{"compound": "solute In atom at the [1-10] symmetric tilt CSL boundary Σ19(331) in FCC Cu", "system": "Cu substitutional site, 3.3 Å off the boundary plane, 1 solute/1.11 nm²", "method": "r2SCAN", "remark": "this method missed its lab check", "dopant or impurity segregation energy, bulk Cu substitutional site as zero (negative if trapped) [eV]": -0.11}